Simulation summary

When the reaction O-GaMe2* + OH → O-GaMe(CH2)* + H2O (hydrogen abstraction by a radical; following O-H* + GaMe3 → O-GaMe2* + CH4; the grafted Ga is bonded to one O and one OH of the surface) on SiO2(101) (α-cristobalite, 4.9 single silanols/nm²) (simulation cell of area 1.63 nm²) is calculated with r2SCAN+rVV10 (remark: not checked against measurements; a lower path may exist; depends by tenths of an eV on whether the radical is hydrogen-bonded; depends on whether the radical takes a hydrogen bond; the saddle may be that of another motion), the activation barrier (from the adsorbed state) is 0.37 eV, the transition-state energy (relative to the separated reactants) is -0.23 eV and the reverse barrier (from the adsorbed products) is 0.79 eV.

We ran HSE06-D3(BJ)//r2SCAN+rVV10 on the reaction SiH2Cl* → SiH2* + Cl* (decomposition of an adsorbed fragment; the group's Cl moves to a surface Ge atom that is three or more bonds from its site, and its Si atom bonds to a surface Ge atom that is two bonds from its site) at the two atoms of one dimer (Ge-SiH2Cl and Ge-Cl) on otherwise clean Ge(001)-2×1, strained by −1.5% in its plane (2.48 nm² cell) (remark: r2SCAN+rVV10 missed its lab check on barriers; a state with two lone dangling bonds may have a lower, spin-polarized form; the reference surface relaxed to a lower form) and found that its activation barrier is 1.22 eV and its reverse barrier is 0.73 eV.

We ran r2SCAN+rVV10 on the reaction H2(g) + CH3* → H* + CH4(g) (exchange with a surface group; the molecule's H atom bonds to the surface group's C atom, and the rest of the molecule stays on the surface) at a surface Ga atom on otherwise clean GaP(110) (a neighbouring P bears H, 1.25 nm² cell) (remark: not checked against measurements; a state may be no true minimum) and found that its activation barrier (from the adsorbed state) is 1.28 eV and its overall barrier (largest rise from any state to a later one, desorption included) is 1.28 eV.

When the reaction Al(CH3)3(g) → Al(CH3)2* + CH3* (dissociative adsorption; Al(CH3)2 goes to the N rest atom and CH3 to the Al adatom) at an adatom and the nearest rest atom (bare Al and bare N) on 2×2 Al adatom structure of clean AlN(000-1) (surface supercell of 1.00 nm²) is calculated with rev-vdW-DF2//r2SCAN+rVV10 (remark: r2SCAN+rVV10 missed its lab check on barriers), the activation barrier (from the adsorbed state) is 0.08 eV and the transition-state energy (relative to the separated reactants) is -3.05 eV.

When the reaction Ge-Ge + HF → Ge-F + H-Ge of one molecule with one Ge-Ge bond in amorphous GeSe network (at the bond with the lowest TS energy found) is calculated with r2SCAN on r2SCAN+rVV10 geometries (remark: barely checked against measurements; a learned potential made the glass; probably about 0.2 eV too low, to judge by coupled cluster on molecules), the activation barrier (from the molecule's lowest state beside the bond) is 0.70 eV.

When the ligand transfer F* + TiCl4 → Cl* + TiFCl3, which hands Cl to a top Ga atom (originally bonded to 3 F and 2 O; already with 2 Cl in place of as many F) on fluorinated β-Ga2O3(010), with 11.6 F per nm² (1.37 nm² cell) is calculated with rev-vdW-DF2//r2SCAN+rVV10 (remark: r2SCAN+rVV10 missed its lab check on barriers; no saddle was found; the ligand ends on another atom; the surface is metastable, as it has a lower form), the activation barrier (from the adsorbed state) is 0.51 eV.

When the etch step ClF3(g) → ClF2 (on a further N) + F (on the site's own Si), with none of the surface's bonds parted (the first reaction of ClF3 near the Si-N back bond of (*N)SiF3; once the site has reacted with 2 HF) on amorphous Si3N4 with 4.3 F and 4.3 NH per nm² (at a site with one Si that starts bonded to F at 1.57, F at 1.58, F at 1.58 and N at 1.67 Å, 1.16 nm² cell) is calculated with rev-vdW-DF2//r2SCAN+rVV10 (remark: r2SCAN+rVV10 missed its lab check on barriers; another bond may react more easily; its edge-sharing tetrahedra may be unusually reactive; one patch of a glass that a learned potential made; one site of one small amorphous model; the surface is metastable, as it has a lower form), the activation barrier (from the adsorbed state) is 0.10 eV and the transition-state energy (relative to the separated reactants) is -1.15 eV.

When the etch step (*N)(*O)2SiF + HF(g) → (*O)2SiF2 + *NH (HF breaking the Si-N back bond) on amorphous Si2N2O with 1.7 NH2, 3.4 OH and 3.4 NH per nm² (at the Si that starts bonded to F at 1.59, O at 1.62, O at 1.62 and N at 1.70 Å, whose 1.70 Å bond breaks, 1.18 nm² cell) is calculated with HSE06-D3(BJ)//r2SCAN+rVV10 (remark: r2SCAN+rVV10 missed its lab check on barriers; its edge-sharing tetrahedra may be unusually reactive; one patch of a glass that a learned potential made; one site of one small amorphous model; the surface is metastable, as it has a lower form), the activation barrier (from the adsorbed state) is 1.57 eV, the transition-state energy (relative to the separated reactants) is 0.81 eV and the reverse barrier (from an intermediate) is 1.50 eV.

When the reaction SiH4(g) → SiH3* + H* (dissociative adsorption) at the two atoms of one dimer (bare Ge and bare Ge) on clean Ge-terminated Si(001)-(2×1) (three Ge layers) (surface supercell of 2.36 nm²) is calculated with RPBE//r2SCAN+rVV10 (remark: r2SCAN+rVV10 missed its lab check on barriers), the activation barrier (from the adsorbed state) is 0.70 eV, the transition-state energy (relative to the separated reactants) is 0.89 eV, the reverse barrier is 1.63 eV and the overall barrier (largest rise from any state to a later one) is 0.89 eV.

When the reaction SnH4(g) + H* → SnH3* + H2(g) (exchange with a surface group; the molecule's Sn atom gives one of its own H atoms to the leaving group, and takes the surface's) at a surface Si atom at a step's edge on hydrogen-covered silicon (001)-2×1 surface containing nonrebonded SB steps (surface supercell of 4.73 nm²) is calculated with rev-vdW-DF2//r2SCAN+rVV10 (remark: not checked against measurements), the activation barrier (from the adsorbed state) is 1.84 eV, the transition-state energy (relative to the separated reactants) is 1.62 eV, the reverse barrier (from the adsorbed products) is 2.01 eV and the overall barrier (largest rise from any state to a later one, desorption included) is 1.84 eV.

When the ligand transfer F* + Ga(NMe2)3 → NMe2* + GaF(NMe2)2, which hands NMe2 to a top Zr atom (originally bonded to 6 F) on (-111) crystal plane of beta-phase ZrF4, as a surface (cell area 1.80 nm²) is calculated with HSE06-D3(BJ)//r2SCAN+rVV10 (remark: r2SCAN+rVV10 missed its lab check on barriers; a higher saddle may lie on the way; a lower path may exist), the activation barrier (from the adsorbed state) is 0.88 eV, the transition-state energy (relative to the separated reactants) is -0.61 eV and the reverse barrier (from the adsorbed products) is 0.30 eV.

We ran RPBE//r2SCAN+rVV10 on the etch step *AlCl + HF(g) → *AlCl-F + H (on 1 O) (HF splitting its H-F bond) on chlorinated (0001) face of α-phase Al2O3 with surface densities of 5.1 nm⁻² for terminal Cl and 5.1 nm⁻² for μ-OH (in-plane cell area of 1.37 nm²) (remark: not checked against measurements; the saddle may be that of another motion) and found that its activation barrier (from the adsorbed state) is 0.41 eV, its transition-state energy (relative to the separated reactants) is 0.40 eV and its reverse barrier is 0.19 eV.

We ran ωB97M-V//r2SCAN+rVV10 on the ligand transfer F* + Hacac → acac* + HF, which hands acac to a top Zn atom (originally bonded to 5 F) on ZnF2 (110) (cell area 1.65 nm²) (remark: r2SCAN+rVV10 missed its lab check on barriers; a lower path may exist) and found that its activation barrier (from the adsorbed state) is 0.95 eV, its transition-state energy (relative to the separated reactants) is -0.79 eV and its reverse barrier (from the adsorbed products) is 0.03 eV.

We ran r2SCAN+rVV10 on the reaction H2O → OH* + H* (dissociative adsorption) on clean copper (110) surface (surface supercell of 1.08 nm²) (remark: this method missed its lab check on barriers) and found that its activation barrier (from the adsorbed state) is 0.74 eV, its transition-state energy (relative to the separated reactants) is 0.12 eV and its reverse barrier is 0.98 eV.

When the reaction N-H* + Ga(NMe2)3 → N-Ga(NMe2)2* + HNMe2 (first ligand exchange) on GaN(10-10) surface with every top-layer Ga capped by one NH2 and every top-layer N capped by one H (surface supercell of 0.99 nm²) is calculated with HSE06-D3(BJ)//r2SCAN+rVV10 (remark: r2SCAN+rVV10 missed its lab check on barriers), the activation barrier (from the adsorbed state) is 0.79 eV, the transition-state energy (relative to the separated reactants) is -0.61 eV and the reverse barrier (from the adsorbed products) is 0.26 eV.

We ran ωB97M-V//r2SCAN+rVV10 on the etch step *SH + *SH → *S + H2S(g) (H2S forming from SH and a neighbouring SH; once the site has reacted with 2 HF) on bare zinc-blende ZnS(110) (1.22 nm² cell) (remark: not checked against measurements; a higher saddle may lie on the way; a lower path may exist; the initial surface may have a lower form; the saddle covers only a later part of the step; the saddle may be that of another motion) and found that its activation barrier (from the start of the path) is 1.56 eV.

When the reaction CH3* → CH2* + H* (decomposition of an adsorbed fragment; the group's H moves to a surface Ga atom that is two bonds from its site, and its C atom bonds to a surface Sb atom that is bonded to its site) at two bonded surface atoms (Ga-CH3 and Sb-H) on otherwise adsorbate-free GaSb(110) surface (surface supercell of 1.58 nm²) is calculated with r2SCAN+rVV10 (remark: this method missed its lab check on barriers; a structure isn't fully relaxed), the activation barrier is 3.20 eV and the reverse barrier is 1.98 eV.

We ran ωB97M-V//r2SCAN+rVV10 on the etch step *HfCl + HCl(g) → *HfCl-Cl + H (on 1 O), where Cl is shared with Hf (HCl splitting its H-Cl bond; once the site has reacted with 1 HCl) on bare monoclinic HfO2(001) (1.06 nm² cell) (remark: not checked against measurements; the surface is metastable, as it has a lower form) and found that its activation barrier (from the adsorbed state) is 0.13 eV, its transition-state energy (relative to the separated reactants) is -0.17 eV, its reverse barrier is 1.00 eV and its overall barrier (largest rise from any state to a later one) is 0.13 eV.

We ran r2SCAN+rVV10 on the etch step *InF + F2(g) → *InF-F + F (on 1 As), where F is shared with In (F2 splitting its F-F bond; once the site has reacted with 1 F2) on clean (110) surface of InAs (cell area 1.57 nm²) (remark: not checked against measurements; a barrierless path may exist; a higher saddle may lie on the way; a lower path may exist; the saddle covers only a later part of the step) and found that its activation barrier (from the start of the path) is 0.21 eV and its transition-state energy (relative to the separated reactants) is -5.53 eV.

We ran RPBE//r2SCAN+rVV10 on the reaction Ga(C2H5)3(g) + H* → Ga(C2H5)2* + C2H6(g) (exchange with a surface group; the molecule's C atom bonds to the surface group's H atom, and the rest of the molecule stays on the surface) at a surface P atom on H-covered, 2×2-reconstructed In0.5Ga0.5P(001) surface (one H atom per surface dimer, 1.28 nm² supercell) (remark: not checked against measurements; one random arrangement of the alloy) and found that its activation barrier (from the adsorbed state) is 0.62 eV, its transition-state energy (relative to the separated reactants) is 0.85 eV, its reverse barrier (from the adsorbed products) is 1.18 eV and its overall barrier (largest rise from any state to a later one, desorption included) is 0.85 eV.

We ran ωB97M-V//r2SCAN+rVV10 on the ligand transfer F* + SiCl3(CH3) → Cl* + SiFCl2(CH3), which hands Cl to a top Ga atom (originally bonded to 5 F) on fivefold-coordinated site on GaF3(01-12) (cell area 2.01 nm²) (remark: r2SCAN+rVV10 missed its lab check on barriers) and found that its activation barrier (from the adsorbed state) is 0.40 eV, its transition-state energy (relative to the separated reactants) is -0.45 eV and its reverse barrier (from the adsorbed products) is 1.00 eV.

When the reaction H2O(g) → OH* + H* (dissociative adsorption; OH goes to the Ga atom and H to the As atom) at a threefold atom at the trench's edge and the dimer atom that it bears (bare Ga and bare As) on clean GaAs(001)(2×4)-β2 (surface supercell of 2.55 nm²) is calculated with HSE06-D3(BJ)//r2SCAN+rVV10 (remark: r2SCAN+rVV10 missed its lab check on barriers), the activation barrier (from the adsorbed state) is 1.34 eV, the transition-state energy (relative to the separated reactants) is 0.51 eV and the reverse barrier is 1.08 eV.